Formula; Symmetry; Case; Method; Average volume per atom [Å³ per atom]
CaZr2Ir2; I4/mmm; -1.5% biaxial strain in the (001) plane; rev-vdW-DF2; 22.2